First-principles data

BaLaTe4 in C2/m, (100) surface by DFT (r2SCAN) → work function 4.64 eV
V6O11 in P-1, (001) surface by DFT (r2SCAN) → surface energy σ 1.09 J/m2